First-principles data

Q: What does r2SCAN+U give for NiCo3F12 [No. 15]?
A: The mass density is 4.15 g/cm³ and the E_hull (compound itself excluded from the hull) is 8 meV/atom.

Q: What does r²SCAN give for Nb3MoN4 [No. 187]?
A: The calculated bandgap is 0.00 eV.

Q: What does r²SCAN give for Li2B4O7 [No. 110]?
A: The K0 is 41 GPa.

Q: What does r2SCAN+U+rVV10 give for Mn2SnSiO6 [Pna21]?
A: The V/N is 11.9 Å³ per atom.

Task: estimate the r²SCAN result for Cu3SiO5 [No. 65].
Answer: mass density 4.63 g/cm³, E_hull (compound itself excluded from the hull) 86 meV/atom and energy of cohesion 4.83 eV atom⁻¹

Task: estimate the r2SCAN+U result for FeTiB2O6 [P-1] (remark: the magnetic order is undecided).
Answer: magnetic moment 0.40 μ_B/atom

Q: What does the RPA on a reaction (on r2SCAN's orbitals) give for HgAs2S4 [No. 1]?
A: The RPA energy released on O2 uptake is 4.10 eV per molecule.

Task: estimate the r²SCAN result for Sc2ZrRu [Fm-3m].
Answer: magnetic moment 0.45 μ_B/atom